HSEsol predicts that the (010) surface of Cs2BeO2 (space group C2/m) (11.7 Å film) has a calculated band gap of 2.9 eV.

GGA-PBEsol predicts that Nb substituting for Ti (next to 1 Rh, 1 Ta and 9 Ti) in Ti8Ta2Rh (space group #2) (1 in 24) has a substitution energy of 0.1 eV.